First-principles data

[DFT (r2SCAN)] tetragonal Ga1 Si1 Ta4 (P4/mcc, #124), (332) face: work function Φ = 4.35 eV
[DFT (r2SCAN)] tetragonal Mo4 Ta1 (I4/mmm, #139), (105) face: work function Φ = 4.53 eV
[DFT (r2SCAN)] orthorhombic Ag4 Cd1 Sr1 (Cmmm, #65), (221) face: work function Φ = 3.41 eV
[r2SCAN+rVV10] NiIr3 (I4/mmm), (112) surface: work function Φ = 5.44 eV
[DFT (r2SCAN)] orthorhombic Ga1 Si3 Ti2 (Amm2, #38), (110) face: work function Φ = 4.21 eV
[DFT (r2SCAN)] hexagonal Ba1 Ga1 Zn1 (P-6m2, #187), (11-22) face: work function Φ = 2.84 eV
[DFT (r2SCAN)] WRu3 (P63/mmc), (10-13) surface: work function Φ = 4.47 eV
[DFT (r2SCAN)] FeCo4Al (C2/m), (11-2) surface: work function Φ = 4.78 eV